According to derived from HSE06, and from the study of self-trapping (r2SCAN, with the carrier's self-interaction removed), with any spin-orbit correction, Ba3Mo2O9 [R-3c] has a calculated separation of the self-trapped hole level from the CBM (any SOC correction included in the gap) of 2.09 eV.

According to derived from HSE06, and from the study of self-trapping (r2SCAN, with the carrier's self-interaction removed), with any spin-orbit correction, BaGe4O9 (barium tetragermanate) [Pca21] has a calculated separation of the self-trapped hole level from the CBM (any SOC correction included in the gap) of 2.62 eV.

According to derived from HSE06, and from the study of self-trapping (r2SCAN, with the carrier's self-interaction removed), with any spin-orbit correction, Na4Al3Ge3O12(NO2) [P-4] has a calculated separation of the self-trapped hole level from the CBM (any SOC correction included in the gap) of 1.22 eV.

According to derived from HSE06, and from the study of self-trapping (r2SCAN+rVV10, with the carrier's self-interaction removed), with any spin-orbit correction, LiMgZn12AlGeF32 [P1] has a calculated separation of the self-trapped hole level from the CBM (any SOC correction included in the gap) of 1.49 eV.